Calculated properties

Task: estimate the PBEsol result for Si_{C} (6-fold site) in UCrC2 (Pnma) (1 in every 16 substituted).
Answer: substitution energy E_sub 2.04 eV